At the SevenNet-l3i5 (machine-learned potential) level, MgZnO2 in P3m1 shows a B_0 of 120 GPa.

At the DFT (r2SCAN) level, a (010)-oriented ZrTiC2 surface in Pmmn (6.8 Å film) (remark: doubtful: it includes the strain energy of another functional's geometry) shows a specific surface energy of 1.62 J/m2.

According to MACE-MPA-0+D3(BJ) (machine-learned potential), a neutral vacant zirconium site in Hf2ZrSe6 in P-3m1 (36-atom cell, from the pure elements) has a ΔE_f of 7.42 eV.

At the PET-OMAD-S (machine-learned potential) level, the (010) surface of In2GaSb3 in Imm2 (13.5 Å film) shows a specific surface energy of 0.44 J/m2.

At the PET-OMat-S (machine-learned potential) level, a (110)-oriented MoReS2Te2 surface in Imm2 (10.1 Å film) shows a specific surface energy of 0.55 J/m2.

According to DFT (PBEsol), AlSb in P3m1 has an a-axis lattice constant of 4.351 angstrom and a c lattice constant of 7.154 angstrom.

According to DFT (r2SCAN), a (10-10)-oriented L11 NiCu surface (5.0 Å film) has an electron work function of 4.74 eV.

According to DFT (PBEsol), an arsenic-for-selenium substitution in Sn2SeTe in R-3m (25% As) has an a-axis lattice constant of 4.290 angstrom, a c lattice constant of 21.06 angstrom, a mean dopant-site bond length (CN = 6) of 2.918 angstrom and a relative change in mean atomic volume of -2.172 %.